{"formula": "ordered Na₀.₅Li₀.₅Se", "sg": "P3m1", "xc": "DFT (LDA)", "total energy with respect to the P63/mmc-ordered phase [meV atom⁻¹]": 0.163}
{"formula": "ordered Na₀.₅Li₀.₅S", "sg": "P6̄m2", "xc": "DFT-PBE", "remark": "doubtful: it includes the strain energy of another functional's geometry", "total energy with respect to the P63/mmc-ordered phase [meV atom⁻¹]": 36.60}
{"formula": "Ta₂NbN₃", "sg": "P6̄m2", "xc": "PW91", "remark": "doubtful: it includes the strain energy of another functional's geometry", "total energy with respect to the P63/mmc-ordered phase [meV atom⁻¹]": 2.461}
{"formula": "LiNbS₂", "sg": "P6̄m2", "xc": "DFT (LDA)", "remark": "doubtful: it includes the strain energy of another functional's geometry", "total energy with respect to the P63/mmc-ordered phase [meV atom⁻¹]": 285.8}